DFT results

[GGA-PBEsol] WMo2Si6 in C222: lowest optical phonon frequency at Γ (imaginary shown as negative) = 170.0 cm⁻¹
[HSE06@PBE] CdCl2 (cadmium dichloride), In_{Cd} center in a sheet, dopant: In, 14.3% (remark: doubtful): total spin moment per cell = 1 μB, maximum spin magnetic moment on a single atom = 0.274 μB